Compound, Space group, Theory, Remark, Lowest zone-centre optic mode frequency (negative when imaginary) [cm-1]
Nb2TiCrN4, Imma, SevenNet-l3i5 (machine-learned potential), -, -169.6
Ag5Sn2, P4/mmm, DFT (r2SCAN), doubtful: it relaxed to a cell whose proportions differ from the given one's by over 8%, 27.73
Mg4IrAuIn2, P-6m2, hybrid DFT (HSE06), -, 40.76
Ti2WS2Se4, P3m1, GFN1-xTB (tight binding), doubtful: it relaxed to a cell whose proportions differ from the given one's by over 8%, -26.83
SrZrSb2, #166, PET-OMAD-S (machine-learned potential), -, 106.9
C5H8F4N2O, #15, rVV10, -, 45.31
Ag2Cu3, #166, hybrid DFT (HSE06), -, 49.24
Cr5Fe3, #65, DFT (LDA), doubtful, 130.4